First-principles data

K2AgF4 (space group I4/mmm), +0.75% biaxial strain in the (110) plane by PET-MAD-S 1.6 (machine-learned potential) → elastic strain energy 0.407 meV atom⁻¹, mean in-plane stress (negative in compression) 0.445 GPa